## dissociation of adsorbed CHNH into adsorbed HCN and an adsorbed H atom on Si-terminated IrSi(011) (axes b < a < c)
optB88-vdW//rev-vdW-DF2 results
remark: the same calculation in rev-vdW-DF2 missed its lab check
forward barrier E_a,fwd, referenced to the adsorbed reactant: 1.72 eV

## gaseous Mo(MeCp)(CO)(NO)⁺, cation of: carbonyl(methylcyclopentadienyl)(nitrosyl)molybdenum
ωB97M-V//ωB97X-D3(BJ) results
ground state multiplicity M: 2

## a-TiO₂ with an OH site density of 4.1 sites/nm², reaction O-H* + Ru(EtCp)2 → O-Ru(EtCp)* + EtCpH (Ru(EtCp)2 = bis(ethylcyclopentadienyl)ruthenium) at a full inhibitor layer of ethanol (bound by EtOH + OH* → C2H5O* + H2O; 4.1 per nm²), less one molecule per cell,, lateral cell area: 1.46 nm²
r²SCAN+rVV10 results
remark: an unconfirmed saddle; one patch of a glass that a learned potential made
interatomic distance between the reacting hydrogen and carbon atoms at the transition state: 1.40 Å
interatomic distance between the reacting ruthenium and oxygen atoms at the transition state: 2.11 Å
interatomic distance between the reacting oxygen and hydrogen atoms at the transition state: 1.22 Å
reacting Ru-C distance at the transition state, shortest of 5: 2.17 Å
longest reacting Ru–C bond distance in the transition-state structure, of 5: 3.20 Å

## Ti₂N (P4₂/mnm), Oᵢ, p(H₂O) = p(H₂) = 1 bar, assuming no compound formation
PBEsol on rescaled r²SCAN geometries results
remark: not checked against measurements; beyond the dilute limit, so only a formal value
log₁₀ solubility of O (O/host atomic ratio) at 100 °C: 21.9
log₁₀ solubility of O (O/host atomic ratio) at 400 °C: 11.2
log₁₀ solubility of O (O/host atomic ratio) at 800 °C: 6.3

## H diffusion along the Σ9 (114)[1-10] symmetric tilt grain boundary in bcc Mo
GGA-PBEsol results
remark: the same calculation in r2SCAN missed its lab check
sum of migration energy along [11̄0] and any defect formation energy: 0.31 eV
sum of migration energy along [221̄] and any defect formation energy: 1.05 eV
activation energy difference relative to bulk diffusion, along the easiest direction: 0.15 eV
activation energy in the easiest direction minus the bulk value, plus the segregation energy: -0.82 eV

## aqueous [Fe(HP2O7)(OH)(H2O)3]⁻, octahedral, sextet, ligand bound by 2 phosphoryl O, protonated at phosphoryl O; ligand, in any protonation state: pyrophosphate
ωB97M-V/SMD//B3LYP-D4 with no outer waters results
orbital energy of the HOMO: -10.123 eV
ε_LUMO (orbital may be diffuse): -0.766 eV
implicit-solvent free energy of solvation: -468.1 kJ/mol
dipole moment about the center of mass: 27.94 D

## bare Cu(111), reaction RuO4 → RuO3* + O* at a full inhibitor layer of 1,2,4-triazole (bound by triazole → C2H2N3* + ½ H2; 5.4 per nm²), less one molecule per cell,, 1.48 nm² cell
r²SCAN+rVV10 results
remark: an unconfirmed saddle; the inhibitors move aside, over an unknown barrier
interatomic distance between the reacting ruthenium and oxygen atoms at the transition state: 2.43 Å
interatomic distance between the reacting ruthenium and copper atoms at the transition state: 2.67 Å
interatomic distance between the reacting oxygen and copper atoms at the transition state: 1.90 Å

## gas-phase DEA reaction SnH₂Cl + e⁻ → SnHCl⁻ + H
ωB97M-V//ωB97X-D3(BJ) results
remark: not checked against measurements
thermochemical threshold E_th(0 K): 0.19 eV

## Hf₀.₅Zr₀.₅O₂:La,Sc (P21/c monoclinic), La on 3.12% and Sc on 3.12% of cation sites, compensating vacancies on 1.56% of O sites, fully relaxed Hf₁₅Zr₁₅LaScO₆₃ supercell, one special quasi-random structure
GGA-PBEsol results
remark: not checked against measurements
energy relative to the polar orthorhombic Pca2_1 phase: -41.4 meV per formula unit

## gaseous TiCp(OH)3⁻, doublet, anion of: (cyclopentadienyl)trihydroxotitanium
ωB97X-D3(BJ) results
shortest centre–ligand Ti–C bond distance: 2.409 Å
longest Ti(center)–C(ligand) distance: 2.506 Å
shortest centre–ligand Ti–O bond distance: 1.913 Å
longest Ti(center)–O(ligand) distance: 1.967 Å
θ_min(Cp–Ti–O): 110 degrees
maximum Cp_cent–Ti–O angle: 122 degrees

## Ti + Cr system (two neutral atoms in free space), lowest state found, referenced to the free atoms
scalar-relativistic Hartree-Fock results
remark: not checked against measurements
interatomic potential at 0.2 Å: 9949.1 eV
interatomic potential at 0.25 Å: 6181.8 eV
interatomic potential at 0.3 Å: 3980.7 eV
interatomic potential at 0.35 Å: 2661.5 eV
interatomic potential at 0.4 Å: 1855.2 eV
interatomic potential at 0.45 Å: 1345.4 eV

## amorphous indium zinc oxide with an atomic In:Zn ratio of 1:1, no defects, quench #4
HSE06 ΔSCF on r²SCAN geometries results
remark: such values missed their lab check; a learned potential made the glass
change in the mean O 1s − In 3d binding energy difference relative to crystalline In₂O₃: -0.14 eV
change in the mean O 1s − Zn 2p binding energy difference relative to crystalline ZnO: -0.55 eV

## BO on Al/Rh-terminated RhAl(110)
RPBE//rev-vdW-DF2 results
remark: the same calculation in rev-vdW-DF2 missed its lab check
formation energy w.r.t. BH₃(g) + H₂O(g) + H₂(g): -1.73 eV

## amorphous Ga₂O₃ (a-Ga₂O₃), O atom (neighbours Ga at 1.81 Å (which has 4 O), Ga at 1.96 Å (5 O), Ga at 2.01 Å (4 O); 2.83 Å from the defect) at an O vacancy holding two H (charge +1; as one H on metal and a hydroxyl; the missing O was bonded to 3 Ga; nearest metals Ga at 1.9 Å, Ga at 1.9 Å, Ga at 2.5 Å, Ga at 3.3 Å and Ga at 3.5 Å)
r²SCAN results
remark: not checked against measurements; a learned potential made the glass; this form is never the stable one in HSE06
isotropic ¹⁷O hyperfine constant a_iso: -102 MHz
¹⁷O hyperfine tensor eigenvalue closest to zero: -88.0 MHz
¹⁷O hyperfine coupling A_yy (intermediate-magnitude principal value): -88.0 MHz
¹⁷O hyperfine principal value (largest in magnitude): -130 MHz

## fluorine at the Σ9 (114)[11̄0] symmetric tilt grain boundary in fcc iridium, substitutional at the most compressed Ir site, one solute per 1.25 nm²
r²SCAN results
remark: this method missed its lab check
energy of the segregated solute minus that of the solute on a substitutional site in bulk Ir: -0.50 eV

## a-Si₃N₄ slab terminated by NH₂ (4.3 nm⁻²) and NH (4.3 nm⁻²), reaction N-H* + Hf(OtBu)4 → N-Hf(OtBu)3* + tBuOH (Hf(OtBu)4 = tetrakis(tert-butoxo)hafnium) at a full inhibitor layer of acetic acid (bound by AcOH + NH2* → C2H3O2* + NH3; 4.3 per nm²), less one molecule per cell,, lateral cell area: 1.16 nm²
r²SCAN+rVV10 results
remark: one patch of a glass that a learned potential made; the slab has a lower form
interatomic distance between the reacting hydrogen and oxygen atoms at the transition state: 1.01 Å
interatomic distance between the reacting hafnium and nitrogen atoms at the transition state: 2.87 Å
interatomic distance between the reacting nitrogen and hydrogen atoms at the transition state: 1.72 Å
interatomic distance between the reacting hafnium and oxygen atoms at the transition state: 2.19 Å